1. Al(CH₃)₂Cl* → Al(CH₃)Cl* + CH₃* on Al₃Ti(110) with Al termination and a CH₃CH(CH₃)O precoverage of 3.6 per nm², surface cell area 1.4 nm²: r2SCAN+rVV10//rev-vdW-DF2 (remark: the same calculation in rev-vdW-DF2 missed its lab check on clean surfaces' barriers; the layer rearranges into a higher form than its reference, and a lower one may exist; no saddle, and the path may rise further) energy of the proposed path's top relative to the gas-phase reactant -0.75 eV
2. bare Cu(100), Si atom (bonded to N and 3 C) of intact adsorbed SiMe3(NMe2), coverage 0.99 per nm²: r2SCAN on r2SCAN+rVV10 geometries Bader charge of Si (ground state) 2.86 e
3. amorphous indium gallium zinc oxide with an atomic ratio of In:Ga:Zn = 10:1:1, O atom (bonded to 3 In; 3.52 Å from the defect) at interstitial H (charge -1; as H on metal; nearest metals In at 1.8 Å, In at 2.6 Å, In at 2.9 Å, In at 3.0 Å and In at 3.1 Å): LAK on r2SCAN geometries (remark: such values missed their lab check; a learned potential made the glass; the structure isn't a minimum in HSE06; usually not the lowest form at this charge) quadrupole coupling C_Q of ¹⁷O 3.90 MHz
4. reaction Rh(C2H4)2(acac)* → Rh(CH3C(O)CHC(CH2)O)(C2H4)2* + H* on Rh(111) precovered with 1.3 acac per nm², 1.57 nm² cell, acac: acetylacetonate: r2SCAN+rVV10//rev-vdW-DF2 (remark: the same calculation in rev-vdW-DF2 missed its lab check on clean surfaces' barriers; any barrier to entering the layer is left out; the slab's lower magnetic state isn't used) energy of the transition state relative to the gas-phase reactant -2.46 eV
5. monoclinic HfO₂, calcium atom occupying a hafnium lattice site next to a tungsten atom occupying a hafnium lattice site, charge +1, spin 1/2, about C1 symmetry, nucleus: Ca with 7 O at 2.22 to 2.43 Å, part of the defect, 2.27 Å from the atom with the most spin: r2SCAN on HSE06 geometries (remark: this charge is never the stable one; the isotropic part lacks core polarization) isotropic ⁴³Ca hyperfine coupling a 0.75 MHz, axial ⁴³Ca hyperfine coupling b (A∥ = a + 2b) -0.57 MHz
6. the gas-phase oxidative addition RhCl(CO) + PH3 → RhH(PH2)Cl(CO): ωB97X-D3(BJ) P-H distance (broken bond, in the product) 2.64 Å, P-H Mayer bond order (broken bond, in the product) 0.06, Rh-P distance (new bond in the product) 2.25 Å, Rh-P Mayer bond order (new bond in the product) 1.16, Rh-H distance (new bond in the product) 1.50 Å, Rh-H Mayer bond order (new bond in the product) 0.93
7. amorphous-phase Na₂Si₂O₅, one N2 molecule, at one cell's bottleneck, in a ring of 2 Na, 4 Si and 6 O atoms, centred 2.23 Å from the nearest atom of the undisturbed glass, closest contact N to Na 2.44 Å, at the transition state: r2SCAN+rVV10 (remark: a learned potential made the glass) Bader charge of the molecule -0.08 e, bond length in the molecule 1.112 Å, largest displacement of an atom of the glass 0.47 Å, strain energy of the glass 0.59 eV
8. reaction Al(N(CH3)2)(acac)* → Al(acac)* + N(CH3)2* on Al/Cu-terminated θ-CuAl2(101), acac: acetylacetonate: RPBE//rev-vdW-DF2 (remark: the top lies below the separated reactants or products) activation barrier from the adsorbed reactant 0.28 eV
9. MoO₂Cl₂ on Ge(110) whose top Ge atoms each carry one H, coverage 0.74 × 10¹⁴ cm⁻², molecular state: r2SCAN+rVV10 shortest nonbonded distance from adsorbate Mo to surface H 2.75 Å, largest change in Mo-Cl bond length on adsorption 0.007 Å, largest change in Mo-O bond length on adsorption 0.005 Å
10. O₄SiZr (space group I4₁/amd), nitrogen atom occupying an oxygen lattice site next to a phosphorus atom occupying a silicon lattice site, charge -2, Cs symmetry, local vibrational mode: the 2nd highest of 3, in a phonon gap: HSE06 at r2SCAN's lattice (remark: its lab check passed, but had no case like this) harmonic wavenumber 795 cm-1
11. BAs (F-43m) with Be on 1.56% of the B sites (5.7×10²⁰ cm⁻³), periodic array of neutral dopants, at the undoped r2SCAN lattice, no spin-orbit coupling: DFT (r2SCAN) (remark: not checked against measurements) number of free holes per dopant 1
12. tungstenite (S₂W) (space group P6₃/mmc), nitrogen atom occupying a sulfur lattice site next to a tantalum atom occupying a tungsten lattice site, 2H polytype, at the measured lattice, charge -1, Cs symmetry, local vibrational mode: the 4th highest of 4, mostly of atoms other than the defect's N, in a phonon gap: DFT (r2SCAN) (remark: its lab check passed, but had no case like this) harmonic wavenumber 197 cm-1
13. amorphous indium gallium zinc oxide with an atomic ratio of In:Ga:Zn = 1:4:1, O atom (bonded to 2 Ga and 1 Zn; 3.69 Å from the defect) at an O vacancy holding one H (charge -1; as H on metal; the missing O was bonded to 1 In, 1 Ga and 1 Zn; nearest metals Zn at 2.2 Å, Ga at 2.2 Å, In at 2.5 Å, Ga at 2.8 Å and Zn at 3.1 Å): DFT (r2SCAN) (remark: such values missed their lab check; a learned potential made the glass; it may ionize in a larger cell; metals trap two of the electrons, and in HSE06 such forms are almost never as stable as charge +1) quadrupole coupling C_Q of ¹⁷O 6.18 MHz, field-gradient asymmetry η 0.31
14. In-Ga-O in the amorphous phase (In:Ga at. ratio 3:1), In atom (bonded to 6 O and 1 H; to 6 O without the defect; 2.15 Å from the defect) at interstitial H (charge -1; as H on metal; nearest metals In at 1.8 Å, In at 2.1 Å, In at 2.3 Å, In at 2.8 Å and In at 3.5 Å): LAK on r2SCAN geometries (remark: such values missed their lab check, which had only other elements; a learned potential made the glass; usually not the lowest form at this charge) quadrupole coupling C_Q of ¹¹⁵In -320 MHz
15. Sc/Cl co-substituted polar orthorhombic Hf₀.₅Zr₀.₅O₂, Sc at 6.25% of the cation sublattice and Cl at 3.12% of the anion sublattice, fully relaxed, single Hf₁₅Zr₁₅Sc₂O₆₂Cl₂ SQS: hybrid DFT (HSE06) (remark: not checked against measurements) mean optical permittivity 4.57
16. B diffusion along the Σ9 (114)[1-10] symmetric tilt grain boundary in bcc W: RPBE (remark: the same calculation in r2SCAN missed its lab check) segregation energy from its most stable site in bulk W (negative if bound) -3.87 eV
17. Ga-Zn-O in the amorphous phase (Ga:Zn at. ratio 1:5), O atom (neighbours Ga at 1.83 Å (which has 4 O), Ga at 1.84 Å (4 O), Zn at 1.96 Å (4 O)), quenched sample no. 4, free of defects, convolved with a 1 eV broadening function, energies calibrated on the observed peak of ZnO: LAK with a full core hole on r2SCAN geometries (remark: such values missed their lab check; a learned potential made the glass) onset of the O K-edge absorption (where the cross-section reaches 0.25 Mb) 532.44 eV, centroid of the O K-edge absorption (over 528 to 548 eV) 538.88 eV, peak energy of the O K-edge absorption (1st of 3 peaks) 534.6 eV, peak energy of the O K-edge absorption (2nd of 3 peaks) 537.6 eV, peak energy of the O K-edge absorption (3rd of 3 peaks) 541.3 eV
18. gas-phase silylation Co(Me-amd)2 + SiH4 → Co(Me-amd)(SiH3) + HMe-amd, HMe-amd: N,N'-dimethylacetamidine, Me-amd: N,N'-dimethylacetamidinate: transition-state theory with Eckart tunneling on ωB97M-V//ωB97X-D3(BJ) (remark: not checked against measurements) log10 of the rate constant in cm³ molecule⁻¹ s⁻¹ (100 °C, high-pressure limit) -25.7, log10 of the rate constant in cm³ molecule⁻¹ s⁻¹ (200 °C, high-pressure limit) -22.8, log10 of the rate constant in cm³ molecule⁻¹ s⁻¹ (300 °C, high-pressure limit) -21.0, log10 of the rate constant in cm³ molecule⁻¹ s⁻¹ (400 °C, high-pressure limit) -19.6
19. step ZrCl₄* + AlH₃* → AlH₃Cl* + ZrCl₃* on ZrAl₃(110) (D0_23 structure, Al-terminated): rev-vdW-DF2 Zr-Cl distance in the transition state (breaking bond) 3.71 Å, Cl-Al distance in the transition state (forming bond) 2.30 Å, magnitude of the transition state's imaginary frequency (rigid slab) 55 cm-1, net Bader charge on the adsorbate in the transition state -2.24 e, zero-point correction to the forward barrier -0.01 eV
20. Ga-Zn-O in the amorphous phase (Ga:Zn at. ratio 5:1), Ga atom (bonded to 4 O; 2.83 Å from the defect) at an O vacancy holding one H (charge +1; as H on metal; the missing O was bonded to 2 Ga and 1 Zn; nearest metals Ga at 1.6 Å, Zn at 2.3 Å, Ga at 2.8 Å, Ga at 2.8 Å and Ga at 3.2 Å): DFT (r2SCAN) (remark: such values missed their lab check; a learned potential made the glass) quadrupole coupling C_Q of ⁷¹Ga 14.1 MHz, field-gradient asymmetry η 0.40
21. β-Si3N4 (space group P63/m), C on Si's site next to Ti on Si's site, net spin 0 μB at charge -2 and 1 μB at charge -3, in a metastable form at charge -2: DFT (r2SCAN) (remark: it has rearranged away from the named sites; this method missed its lab check) transition level above valence band (-2/-3) 4.17 eV, transition level below conduction band (-2/-3) 0.82 eV
22. amorphous In-Ga-Zn oxide (In:Ga:Zn = 2:1:3), Zn atom (bonded to 4 O; 3.72 Å from the defect) at interstitial H (charge +1; as a hydroxyl; nearest metals Zn at 2.2 Å, Zn at 2.4 Å, Zn at 2.4 Å, Zn at 2.5 Å and Zn at 3.2 Å): LAK on r2SCAN geometries (remark: such values missed their lab check; a learned potential made the glass; includes a lasting rearrangement of the glass) quadrupole coupling C_Q of ⁶⁷Zn 22.4 MHz
23. (10-14) surface of CoCl₂, ligand transfer Cl* + H(Me2amd) → Me2amd* + HCl (Me2amd = N,N'-dimethylacetamidinate), which hands Me2amd to a top Co atom (originally bonded to 5 Cl), 1.49 nm² surface cell: r2SCAN+rVV10 (remark: this method missed its lab check on barriers; a lower path may exist; the product has a lower form; the saddle may be that of another motion) overall barrier (largest rise from any state to a later one, desorption included) 2.23 eV
24. an extra Ag atom in amorphous SiOₓ with x = 1.5, Fermi level at mid-gap: DD-PBE0 on r2SCAN geometries (remark: not checked against measurements; the glass is a bond-switching model) most stable charge state 1 e
25. MgZnO₂ (Pmc21) with 3.12% of the O sites occupied by H (1.3×10²¹ cm⁻³), ordered alloy, periodic array of neutral dopants, site beside 2 Mg and 2 Zn, at the undoped r2SCAN lattice, site symmetry m: DFT (r2SCAN) (remark: not checked against measurements; another form is close in energy, and other methods may prefer it) mean nearest-neighbor distance of H 2.094 Å, shortest nearest-neighbor distance of H 1.933 Å, longest nearest-neighbor distance of H 2.293 Å, displacement of H from the lattice site 0.16 Å, mean nearest-neighbor distance of the replaced atom in the undoped host 1.977 Å, mean linear lattice strain if the cell were freed 0.236 %
26. BN (space group F-43m), C on N's site next to C on N's site, charge +1, spin 1/2, about C2v symmetry, nucleus: B with 4 N at 1.54 to 1.56 Å, 3.83 Å from the atom with the most spin, mean of 2 alike: hybrid DFT (HSE06) quadrupole coupling eQVzz/h of ¹¹B 0.10 MHz, net spin on the atom (in its Voronoi cell) 0.012 electrons, net s spin on the atom (in its PAW sphere) 0.001 electrons, net p spin on the atom (in its PAW sphere) 0.010 electrons
27. beta-Ga2O3 (space group C2/m), Au on Ga's site, octahedral Ga site, neutral: hybrid DFT (HSE06) distance from Au to O (the 5th nearest O) 2.45 Å, stretching force constant between Au and O (the 5th nearest O) 2.6 eV/Å², distance from Au to O (the 6th nearest O) 2.50 Å, stretching force constant between Au and O (the 6th nearest O) 2.6 eV/Å²
28. bare Ir(111) surface, band of the wag of CH2 bonded to C and Ir (mixed with the rock of CH3 bonded to C; one mode per cell) at the reacting site after the step ZnEt2 → ZnEt* + Et*, cell area 1.0 nm²: rev-vdW-DF2 (remark: such values missed their lab check in r2SCAN+rVV10; the product may have lower forms) harmonic wavenumber 1128 cm-1
29. In-Ga-O in the amorphous phase (In:Ga at. ratio 2:1), O atom (bonded to 3 In and 1 Ga at 2.01 to 2.37 Å), defect-free, melt-quenched sample 4: LAK on r2SCAN geometries (remark: such values missed their lab check; a learned potential made the glass) quadrupole coupling C_Q of ¹⁷O 1.89 MHz
30. interstitial H in amorphous In-Ga-Zn-O with an In:Ga:Zn atomic ratio of 3:1:1, mean value over the sites: HISS + transition-state theory with r2SCAN prefactors (remark: a learned potential made the glass; not checked against measurements; in r2SCAN it would probably ionise first at some sites; leaves out hops that are too fast for the theory, which lowers the mean) log10 of the lowest-barrier hop's rate per second (charge -1, H moves among the metals, at 250 °C) 4.8, log10 of the lowest-barrier hop's rate per second (charge -1, H moves among the metals, at 400 °C) 6.6
31. In-Ga-O in the amorphous phase (In:Ga at. ratio 1:2), In atom (bonded to 5 O at 2.05 to 2.55 Å), defect-free, melt-quenched sample 8: r2SCAN with semicore states (remark: such values missed their lab check, which had only other elements; a learned potential made the glass) quadrupole coupling C_Q of ¹¹⁵In -322 MHz
32. α-Ga₂O₃ (R-3c) doped with Hf on 6.25% of the Ga sites (2.6×10²¹ cm⁻³), periodically doped with neutral impurities, r2SCAN cell parameters from before doping, excluding SOC: LAK on r2SCAN geometries (remark: the same calculation in HSE06 missed its lab check) optical effective mass along c (undoped host with as many electrons in rigid bands) 0.559 m_e, optical effective mass perpendicular to c (undoped host with as many electrons in rigid bands) 0.521 m_e